Computed values

- clean (10-10)-oriented AlN surface, surface Al atom (bonded to H and 3 N; 0.1 Å above the adsorbate-free surface's top heavy atom; one of 2 alike) beside reacted Si2H6 (split into H4Si2 (on N) and 2 × H (on Al)), adsorption density 1.08 nm⁻²: r²SCAN ΔSCF on r²SCAN+rVV10 geometries (remark: its lab check passed, but had no case like this; other products may be lower) XPS chemical shift of Al 2p3/2 from the substrate component 0.34 eV, initial-state contribution to the Al 2p3/2 core-level shift relative to the substrate peak 0.16 eV, final-state component of the Al 2p3/2 CLS (referenced to the substrate line) 0.18 eV